Simulation summary

dried non-crystalline SiO₂ featuring exposed, strained Si sites and free OH groups at an areal density of 1.4 nm⁻², reaction BCl3 → BCl2* + Cl*, 1.45 nm² supercell by ωB97M-V//r2SCAN+rVV10 (remark: not checked against measurements; one patch of a glass that a learned potential made; the slab has a lower form) → adsorbed-product state energy with respect to the isolated reactants -2.02 eV
the reaction CoH(PF2)(PF3)2* → Co(PF2)(PF3)2* + H* on Al/Co-terminated CoAl(110) by RPBE//rev-vdW-DF2 (remark: this method puts whole depositions too far uphill; the program warned about an electronic state) → ΔrE for separately adsorbed species -0.20 eV
decomposition of HCOOH* to COOH* + H* over Mo(110) in the presence of coadsorbed cyclopentadienyl (Cp) at 2.3 nm⁻², surface cell area 1.75 nm² by r2SCAN+rVV10//rev-vdW-DF2 (remark: not checked against measurements) → ΔrE for separately adsorbed species -0.64 eV
Co(CH₂CHCH₂)(CO)* dissociation into Co(CO)* and CH₂CHCH₂* on Co(0001) by optB88-vdW//rev-vdW-DF2 (remark: this method puts whole depositions too far uphill) → ΔrE for separately adsorbed species 0.06 eV
elementary step SiCl(ads) + H(ads) → HCl(ads) + Si(ads) on Ir(111) by optB88-vdW//rev-vdW-DF2 (remark: not checked against measurements) → ΔrE for separately adsorbed species 1.68 eV
CH₃CCH_ad → CH₂CCH_ad + H_ad on IrSi (011) (Si-terminated, axes b < a < c) by r2SCAN+rVV10//rev-vdW-DF2 (remark: not checked against measurements) → ΔrE for separately adsorbed species 0.23 eV
reaction SiF₂N(CH₃)₂(a) → SiFN(CH₃)₂(a) + F(a) on RhSi(011) in the MnP structure with Si termination (axes b < a < c) by rev-vdW-DF2 (remark: not checked against measurements) → ΔrE for separately adsorbed species -0.09 eV
the reaction SiI2N(CH3)2* → SiIN(CH3)2* + I* on Si-terminated TiSi(210) (axes b < c < a) by r2SCAN+rVV10//rev-vdW-DF2 (remark: not checked against measurements) → ΔrE for separately adsorbed species -0.24 eV